First-principles data

formula & space group & case & method & total spin magnetic moment of the cell [Bohr magnetons] & largest atomic spin magnetic moment [Bohr magnetons] \\
\hline
β-cristobalite silicon dioxide & I-42d, No. 122 & Ga replacing Si, under +1% of biaxial strain in the (001) plane, 1 in 8 & DFT (LDA) & 1 & 0.122 \\